We ran HSE06 on r²SCAN geometries on an O atom (bonded to 2 In and 1 Zn; 2.65 Å from the defect) at an O vacancy (charge 0; the missing O was bonded to 1 In, 1 Ga and 2 Zn; nearest metals Ga at 1.7 Å, In at 1.8 Å, Zn at 2.5 Å, Zn at 2.6 Å and Ga at 3.4 Å) in amorphous InGaZnO4 generated with a cooling rate of 270 K/ps (remark: such values missed their lab check; a learned potential made the glass; the sign means little, as η is near 1) and found that its quadrupole coupling C_Q of ¹⁷O is 5.67 MHz. When an O atom (neighbours In at 2.09 Å (which has 5 O), In at 2.13 Å (4 O), In at 2.29 Å (6 O), In at 2.30 Å (6 O); 2.55 Å from the defect) at an O vacancy (charge +2; the missing O was bonded to 3 In; nearest metals In at 2.2 Å, In at 2.5 Å, Ga at 2.7 Å, Zn at 2.7 Å and Zn at 2.8 Å) in amorphous In-Ga-Zn-O (In:Ga:Zn = 2:1:1) is calculated with HSE06 on r²SCAN geometries (remark: such values missed their lab check; a learned potential made the glass; includes a lasting rearrangement of the glass), the quadrupole coupling C_Q of ¹⁷O is -2.37 MHz and the field-gradient asymmetry η is 0.53. When an O atom (bonded to 1 Ga and 2 Zn at 1.83 to 1.93 Å) in amorphous In-Ga-Zn oxide (In:Ga:Zn = 5:1:3) (defect-free, quenched sample 3) is calculated with DFT-r2SCAN (remark: such values missed their lab check; a learned potential made the glass), the quadrupole coupling C_Q of ¹⁷O is 4.35 MHz and the field-gradient asymmetry η is 0.58. When an O atom (bonded to 2 In and 1 Ga at 1.84 to 2.38 Å) in amorphous indium-gallium oxide (1:1 In:Ga) (defect-free, quenched sample 3) is calculated with LAK on r²SCAN geometries (remark: such values missed their lab check; a learned potential made the glass), the quadrupole coupling C_Q of ¹⁷O is 5.23 MHz. We ran HSE06 on r²SCAN geometries on an O atom (bonded to 3 In; to 4 In without the defect; 3.36 Å from the defect) at an O vacancy holding one H (charge +1; as H on metal; the missing O was bonded to 2 In and 1 Ga; nearest metals Ga at 1.8 Å, In at 2.6 Å, In at 2.6 Å, Ga at 2.9 Å and In at 3.6 Å) in amorphous indium-gallium oxide (3:1 In:Ga) (remark: such values missed their lab check; a learned potential made the glass; the sign means little, as η is near 1) and found that its quadrupole coupling C_Q of ¹⁷O is 3.70 MHz. We ran DFT-r2SCAN on an O atom (bonded to 2 Ga and 1 Zn; 3.69 Å from the defect) at an O vacancy (charge 0; the missing O was bonded to 2 Ga and 1 Zn; nearest metals Ga at 1.5 Å, Ga at 1.6 Å, Zn at 2.1 Å, Zn at 3.4 Å and Ga at 3.5 Å) in amorphous In-Ga-Zn-O (In:Ga:Zn = 1:2:1) (remark: such values missed their lab check; a learned potential made the glass) and found that its quadrupole coupling C_Q of ¹⁷O is 6.15 MHz and its field-gradient asymmetry η is 0.55. When an O atom (bonded to 3 Ga at 1.86 to 1.91 Å) in amorphous indium-gallium oxide (1:2 In:Ga) (defect-free, quenched sample 2) is calculated with HSE06 on r²SCAN geometries (remark: such values missed their lab check; a learned potential made the glass), the quadrupole coupling C_Q of ¹⁷O is 6.85 MHz.